Calculated properties

Cu₂FeSe₄ [#74] by r2SCAN with spin–orbit coupling => Fe orbital magnetic moment (spin quantization axis along c) 0.069 Bohr magnetons, Fe orbital magnetic moment (spin quantization axis along b) 0.071 Bohr magnetons